Computed values

* otherwise adsorbate-free Ge(001)-(2×1), reaction GaCH3* → Ga* + CH3* (decomposition of an adsorbed fragment; the group's CH3 moves to a surface Ge atom that is two bonds from its site) bridging the two atoms of one dimer (Ge and Ge), in-plane supercell area 2.56 nm²: r2SCAN+rVV10 (remark: the surface rearranged as it relaxed) transition-state interatomic distance of the C–Ge bond made in the reaction 2.55 Å, TS bond length of the Ga–C bond that is cleaved 2.15 Å, lower bound on the TS imaginary frequency 202 cm⁻¹